Simulation summary

When tetragonal CuPt4Ir3 [No. 123] is calculated with DFT (r2SCAN), the cell volume per atom is 14.4 A^3/atom. When C12H4I4Se2S4 [P-1] (at 4 GPa) is calculated with r2SCAN+rVV10 (remark: doubtful: the gap is so narrow that the bands may be crossed or inverted), the calculated band gap is 0.04 eV. We ran MS2 on tetragonal Hg8S3Se4Te [No. 123] (remark: doubtful) and found that its mean density of states in a window of roughly ±0.4 eV centred on E_F is 0.366 states/eV per atom. When tetragonal InAg4Ba2Si3 [No. 115] is calculated with HSE03, the mean density of states in a window of roughly ±0.2 eV centred on E_F is 0.438 states/eV per atom.